DFT results

| formula | symmetry | case | lab value | functional | remark | result |
|---|---|---|---|---|---|---|
| HfSiC2 | P-4m2 | - | - | SevenNet-l3i5 (machine-learned potential) | doubtful: it relaxed to a cell whose proportions differ from the given one's by over 8%; without LO-TO splitting | highest Γ-point phonon frequency 695 1/cm |
| PdCu5Sn2 | Pm, no. 6 | +1% strain applied along the [100] axis | - | DFT-PBEsol | - | near-Fermi-level density of states (DOS, window half-width ≈ 0.2 eV) 0.300 states/eV per atom; E_strained − E_unstrained 0.528 meV per atom; uniaxial stress (+ tensile, − compressive) 1.014 GPa |
| Li6NBr3 | I4/m, no. 87 | - | - | PBEsol+D3(BJ) | doubtful | m_e* 0.43 m_0 |
| HfO2 | P42/nmc | - | HfO2 (phase not stated): smallest direct gap = 5.9 eV | HSE03 | - | computed minimum direct band gap 6.150 eV |
| In5Sn | R32, no. 155 | - | - | TPSS | - | near-Fermi-level density of states (DOS, window half-width ≈ 0.2 eV) 0.471 states/eV per atom |
| HfPtSi | F-43m, no. 216 | - | - | DFT (LDA) | without LO-TO splitting | highest Γ-point phonon frequency 267 1/cm |
| Pb5SSe2Te2 | R3m, no. 160 | - | - | optB88-vdW | - | computed minimum direct band gap 0.727 eV |
| TaSiC2 | P63mc | +1.8% shear strain between [1-100] and [11-20] | - | MACE-MPA-0 (machine-learned potential) | - | E_strained − E_unstrained 0.952 meV per atom; shear stress τ 1.354 GPa |